Simulation summary

- (001) surface of monoclinic HfO2, bare and reconstructed, recoil ejection of O from the surface, outward normal impulse on the oxygen atom, bound to the surface via 3 hafnium neighbors and recessed 1.59 Å from the highest atom, recoil energy 12.32 eV, one trajectory in a 1.06 nm² cell at 0 K: r2SCAN molecular dynamics E⊥(O) at t = 42.37 fs 2.01 eV, E⊥(O) at t = 53.25 fs 1.38 eV, E⊥(O) at t = 67.79 fs 0.95 eV, E⊥(O) at t = 83.99 fs 0.72 eV